[r2SCAN meta-GGA] MgCdSe₂ [R3m, rhombohedral]: lowest Γ-point phonon frequency excluding acoustic modes (imaginary reported as negative) = 45.04 1/cm, lattice thermal conductivity at 300 K, averaged over x, y and z = 8.190 W m⁻¹ K⁻¹, lattice thermal conductivity κ_⊥ (normal to c) at 300 K = 8.883 W m⁻¹ K⁻¹, c-axis phonon thermal conductivity κ_ph at T = 300 K = 6.806 W m⁻¹ K⁻¹, average κ_L at 300 K (isotopically pure) = 8.506 W m⁻¹ K⁻¹